Calculated properties

Compound  Space group  Theory  Result
CsF8K3Rb4  R-3m, rhombohedral  r²SCAN  average net Bader charge per Cs atom 0.88 e; average net Bader charge per Rb atom 0.88 e; average net Bader charge per K atom 0.88 e; average net Bader charge per F atom -0.88 e
NbPt2Ru  P4/mmm, tetragonal  r²SCAN  average net Bader charge per Nb atom 1.59 e; average net Bader charge per Ru atom -0.14 e; average net Bader charge per Pt atom -0.73 e